Calculated properties

When tetragonal ordered HgS₀.₅Te₀.₅ [I-42d] is calculated with r2SCAN+SOC (remark: doubtful: it includes the strain energy of another functional's geometry), the formation energy from the elements is -0.23 eV per atom.

We ran PET-OMat-S (machine-learned potential) on ZrTi5NbBi [Amm2] and found that its compression modulus is 102 GPa.

When tetragonal Au₂PrSi₂ [I4/mmm] is calculated with DFT-r2SCAN, the magnetic moment per atom is 0.45 Bohr magnetons per atom.

When the point defect As_Ge (next to 1 Si and 3 Sn) in rhombohedral Sn₇Ge₂Si₅ [R3m] (sublattice concentration 1/6) is calculated with DFT-HSE06, the mean density of states in a window of roughly ±0.4 eV centred on E_F is 0.165 states/eV per atom.